Simulation summary

With r2SCAN meta-GGA, we obtain for NiRuSi4 in R-3m, no. 166 (pressurized to 5 GPa) a DOS within ~0.2 eV of E_F of 0.304 states/eV per atom.